Calculated properties

Q: What does DFT-PBEsol give for Ir/V(110) (single adatom)?
A: The shortest adatom–V bond length at the saddle point of the hop with the lowest activation energy is 2.26 angstrom, the height above the topmost atom of the clean surface at the saddle point of the lowest-barrier hop is 1.71 angstrom, the Bader charge at the transition state of the lowest-barrier hop is -1.03 e and the unsigned Hirshfeld spin moment of the adatom in the transition state for the easiest hop is 0.00 μ_B.